1. Ba₃Mg₇Ge₄ (C2/m): r²SCAN worst-axis resistivity scaling figure of merit ρ0 × λ 81.1 ×10⁻¹⁶ Ω m²